Na₂SrSiO₄ [I4̄2m] / MACE-MPA-0 (machine-learned potential) / lowest zone-center optical phonon frequency (negative if imaginary): 22.98 cm⁻¹